With DFT-LDA, we obtain for MnCoPdNi (space group Pmm2, No. 25) a net spin moment of 1.28 μB per atom.
With DFT-LDA, we obtain for calcium nitride fluoride (space group P-3m1, No. 164) a computed E_g (direct) of 1.545 eV.